LDA run on calcium titanosilicate in C2/c finished: calculated minimum vertical band gap = 3.139 eV